rev-vdW-DF2//r2SCAN+rVV10 predicts that the removal of one surface atom as H2O(g) on hydroxylated α-Al2O3(1-102), with 4.1 terminal OH and 4.1 bridging OH per nm², after adsorbing 0.8 HF per nm² (cell area 1.22 nm²) (remark: not checked against measurements; an upper bound; the starting surface has a lower form) has an E_removal (easiest site found, any ligands from the surface) of 1.68 eV.

rev-vdW-DF2//r2SCAN+rVV10 gives the removal of one surface atom as GeF(g) on F-exchanged OH,H-co-terminated Ge(100)-(2×1) (one OH and one H per dimer, every OH on the same side of the row) with 3.1 OH per nm² converted to F (cell area 1.28 nm²) (remark: not checked against measurements; an upper bound) an E_removal (easiest site found, any ligands from the surface) of 4.19 eV.

HSE06//r2SCAN+rVV10 predicts that the removal of one surface atom as CF4(g) on diamond(111), with one H on each top C atom, after replacing 18.3 H per nm² by F (cell area 0.88 nm²) (remark: not checked against measurements; an upper bound) has an E_removal (easiest site found, any ligands from the surface) of 6.39 eV.

rev-vdW-DF2//r2SCAN+rVV10 gives the removal of one surface atom as CO2(g) on 7.5 O/nm² adsorbed on the initially bare 4H-SiC (11-20) surface (cell area 1.07 nm²) (remark: not checked against measurements; a rebuilt layer, which a real surface needn't reach; an upper bound) an E_removal (easiest site found, any ligands from the surface) of 4.76 eV.